Simulation summary

WV$_3$P$_4$ (tungsten vanadium phosphide) [Pm, monoclinic] was studied in DFT (PBEsol), where its formation energy per atom equals -0.82 eV atom⁻¹.